PBEsol+D3 gives tetragonal ordered CsI0.5Br0.5 [P4/mmm, tetragonal] a ΔH_mix relative to CsBr (Pm-3m) and CsI (Pm-3m) of 14.53 meV/atom.